According to HSE06, Tc on Ga's site in zinc-blende GaP [F-43m] (charge -1, spin 1/2, about C3v symmetry, nucleus: Ga with 4 P at 2.37 Å, 3.81 Å from the atom with the most spin, mean of 6 alike) (remark: the isotropic part lacks core polarization) has an isotropic hf interaction constant a of ⁶⁹Ga of 25.5 MHz and a ⁶⁹Ga anisotropic hyperfine parameter b (A∥ = a + 2b) of 1.02 MHz.

At the PBEsol on HSE06 geometries level, a Sr dopant on a Ga site (Sr_Ga) in wurtzite gallium nitride [P6_3mc, no. 186] (charge +1, spin 1, about Cs symmetry, nucleus: Ga with 4 N at 1.92 to 1.96 Å, 1.96 Å from the atom with the most spin, mean of 2 alike) (remark: the isotropic part lacks core polarization) shows an isotropic hf interaction constant a of ⁶⁹Ga of -28.4 MHz and a ⁶⁹Ga anisotropic hyperfine parameter b (A∥ = a + 2b) of 1.17 MHz.

According to PBEsol on HSE06 geometries, the Te-vacancy pair (Te_As–V_Ga) in zinc-blende gallium arsenide (charge 0, spin 1, about C3v symmetry, nucleus: Ga with 4 As at 2.44 to 2.47 Å, 2.44 Å from the atom with the most spin, mean of 3 alike) (remark: the ground state is unsure; probably depends on the cell's size; the isotropic part lacks core polarization) has an isotropic hf interaction constant a of ⁶⁹Ga of -9.14 MHz and a ⁶⁹Ga anisotropic hyperfine parameter b (A∥ = a + 2b) of 0.91 MHz.

At the HSE06 level, the Mg-N pair (Mg_Ga–N_O) in beta-gallium oxide [C2/m, no. 12] (charge +3, spin 1/2, on the O site with 3 Ga at a mean 1.91 Å and the Ga site with 6 O at a mean 2.00 Å, about C1 symmetry, nucleus: Ga with 6 O at 1.89 to 2.25 Å, 3.01 Å from the atom with the most spin) (remark: the isotropic part lacks core polarization) shows an isotropic hf interaction constant a of ⁶⁹Ga of 7.47 MHz and a ⁶⁹Ga anisotropic hyperfine parameter b (A∥ = a + 2b) of 1.01 MHz.

At the PBEsol on HSE06 geometries level, Ga on Si's site next to P on Si's site in α-quartz SiO2 [P3221] (charge +1, spin 1/2, about C1 symmetry, nucleus: Ga with 4 O at 1.75 to 1.92 Å, part of the defect, 1.92 Å from the atom with the most spin) (remark: HSE06, which gave the structure, may spread the hole too far; the isotropic part lacks core polarization) shows an isotropic hf interaction constant a of ⁶⁹Ga of -70.6 MHz and a ⁶⁹Ga anisotropic hyperfine parameter b (A∥ = a + 2b) of 2.17 MHz.

At the HSE06 level, Ca on Al's site next to Ga on Al's site in wurtzite AlN [P63mc] (charge 0, spin 1/2, about C1 symmetry, nucleus: Ga with 4 N at 1.91 to 1.95 Å, part of the defect, 1.95 Å from the atom with the most spin) (remark: the isotropic part lacks core polarization) shows an isotropic hf interaction constant a of ⁶⁹Ga of -96.4 MHz and a ⁶⁹Ga anisotropic hyperfine parameter b (A∥ = a + 2b) of 1.49 MHz.

At the r2SCAN on HSE06 geometries level, the Ga-Si pair (Ga_Hf–Si_Hf) in ordered Hf0.5Zr0.5O2 [Pc, no. 7] (polar orthorhombic phase, Hf and Zr in alternate (001) planes, charge 0, spin 1/2, about C1 symmetry, nucleus: Ga with 4 O at 1.89 to 1.96 Å, part of the defect, 2.89 Å from the atom with the most spin) (remark: a lower, rearranged state exists; the isotropic part lacks core polarization; in a test radical the isotropic part was over 25% off the all-electron value) shows an isotropic hf interaction constant a of ⁶⁹Ga of -6.89 MHz and a ⁶⁹Ga anisotropic hyperfine parameter b (A∥ = a + 2b) of 0.38 MHz.

According to PBEsol on HSE06 geometries, the Ga-F pair (Ga_In–F_i) in bixbyite indium oxide [Ia-3, no. 206] (charge 0, spin 1/2, on the In site with 6 O at a mean 2.18 Å, about C1 symmetry, nucleus: Ga with 6 O at 1.93 to 2.12 Å, part of the defect, 1.95 Å from the atom with the most spin) (remark: the isotropic part lacks core polarization) has an isotropic hf interaction constant a of ⁶⁹Ga of -84.1 MHz and a ⁶⁹Ga anisotropic hyperfine parameter b (A∥ = a + 2b) of -0.66 MHz.

According to PBEsol on HSE06 geometries, the Ga-H pair (Ga_Mg–H_i) in rock-salt magnesium oxide (charge +1, spin 1/2, about C4v symmetry, nucleus: Ga with 1 H at 1.70 Å and 5 O at 1.85 to 2.12 Å, part of the defect, 1.7 Å from the atom with the most spin) (remark: this charge is never the stable one; the isotropic part lacks core polarization) has an isotropic hf interaction constant a of ⁶⁹Ga of 3968 MHz and a ⁶⁹Ga anisotropic hyperfine parameter b (A∥ = a + 2b) of 54.7 MHz.

According to r2SCAN on HSE06 geometries, the Ga-Li pair (Ga_Zn–Li_Zn) in IGZO [P2/m, no. 10] (Ga and Zn ordered in rows, charge +1, spin 1/2, about C1 symmetry, nucleus: Ga with 4 O at 1.83 to 1.88 Å, 2.65 Å from the atom with the most spin) (remark: the isotropic part lacks core polarization; in a test radical the isotropic part was over 25% off the all-electron value) has an isotropic hf interaction constant a of ⁶⁹Ga of -36.8 MHz and a ⁶⁹Ga anisotropic hyperfine parameter b (A∥ = a + 2b) of -0.54 MHz.

At the DD-PBE0 on HSE06 geometries level, C on O's site next to Ga on Al's site in alpha-Al2O3 [R-3c] (charge -1, spin 1/2, about C1 symmetry, nucleus: Ga with 1 C at 1.86 Å and 5 O at 1.92 to 2.20 Å, part of the defect, 1.86 Å from the atom with the most spin) (remark: the isotropic part lacks core polarization) shows an isotropic hf interaction constant a of ⁶⁹Ga of -105 MHz and a ⁶⁹Ga anisotropic hyperfine parameter b (A∥ = a + 2b) of 9.79 MHz.

At the r2SCAN on HSE06 geometries level, the Cu-Ga pair (Cu_Zn–Ga_Zn) in B4 zinc oxide (charge +1, spin 1/2, about C1 symmetry, nucleus: Ga with 4 O at 1.84 to 1.87 Å, part of the defect, 3.37 Å from the atom with the most spin) (remark: rough, as it's sensitive to the k-mesh; the isotropic part lacks core polarization; in a test radical the isotropic part was over 25% off the all-electron value) shows an isotropic hf interaction constant a of ⁶⁹Ga of -3.66 MHz and a ⁶⁹Ga anisotropic hyperfine parameter b (A∥ = a + 2b) of 0.42 MHz.